Simulation summary

crystal	system	method	remark	(+2/0) charge transition level above the VBM of monoclinic HfO<sub>2</sub> [eV]
V_O near the m-HfO<sub>2</sub>(001)/a-SiO<sub>2</sub> interface	4.8 Å into the amorphous SiO2 from interface 1, at a site bonded to 2 Si	TASK	one site in one model; the same calculation in HSE06 missed its lab check	0.96